mTASK predicts that ScIn$_2$BN$_4$ (space group R3m) has a m$_e$* of 0.14 m0. HSE06 gives Ba$_2$CoPtN (space group P4/mmm) a cell volume per atom of 23 Å³ per atom. LDA gives Mg$_2$AuInS$_4$ (space group I$\bar{4}$2m) (+3% biaxial strain in the (001) plane) a calculated smallest valence-to-conduction band gap at the same k-point of 1.165 eV. r²SCAN predicts that Cu$_2$CdSnSeTe$_3$ (space group Cm) (-2% uniaxial strain along [100]) has a unit-cell parameter a of 8.526 angstrom, a lattice parameter b of 8.713 angstrom, a c-axis length of 7.460 angstrom, a theoretical density of 5.962 g cm⁻³, an average distance from each atom to its closest neighbor of 2.539 angstrom and a minimum first-shell coordination distance d$_{min}$ of Te of 2.566 angstrom.